Computed values

NbTl3S4 (Pnma) was studied in r2SCAN+rVV10, where its calculated energy band gap equals 2.48 eV. In experiments on NbTl3S4 (I-43m), the optical gap is 2.5 eV (optical transmittance edge).

Zr2N2Po (P21/m) was studied in r2SCAN+rVV10, where its cell volume per atom equals 18.9 Å³/atom.